Computed values

According to DFT-HSE06, Sc on Hf's site next to Ti on Hf's site in HfO2 (Pca21) (charge 0, spin 1/2, about C1 symmetry, nucleus: Hf with 7 O at 2.02 to 2.30 Å, 2.3 Å from the atom with the most spin) (remark: hardly checked against measurements for such a metal; a lower, rearranged state exists; the electron may be partly the host's own; the isotropic part lacks core polarization) has an A_iso(¹⁷⁷Hf) of -13.3 MHz and a ¹⁷⁷Hf anisotropic hyperfine parameter b (A∥ = a + 2b) of -0.55 MHz.